| crystal | symmetry | system | functional | remark | site-projected net spin of p character (PAW sphere) [electrons] |
|---|---|---|---|---|---|
| low quartz (SiO2) | - | aluminum-for-silicon substitution adjacent to a carbon-for-silicon substitution (Al_Si–C_Si), charge 0, spin 1/2, about C1 symmetry, nucleus: O with 1 Si at 1.66 Å, with the most spin | hybrid DFT (HSE06) | - | 0.721 |
| HfZrO4 | Pc | zirconium monovacancy (V_Zr), polar orthorhombic phase, Hf and Zr in alternate (001) planes, charge -1, spin 1/2, about C1 symmetry, nucleus: O with 1 O at 1.32 Å and 1 Hf at 2.39 Å, part of the defect and with the most spin | hybrid DFT (HSE06) | the state is in doubt | 0.506 |